1. Zr2TaNb5O12 [P1, no. 1]: r2SCAN+rVV10 calculated minimum direct band gap 1.450 eV
2. InBiO2 [P6_3/mmc, no. 194], -2.4% (11-20) biaxial strain: PET-OMat-S (machine-learned potential) mean atomic volume 17.0 A^3/atom